First-principles data

Ru6CuIr2Co6 (Cm) by PET-OMat-S (machine-learned potential) (remark: not the ground state) → E_f 0.2 eV per atom
Mg2B (P-3m1) by PBEsol → average volume per atom 16 Å3/atom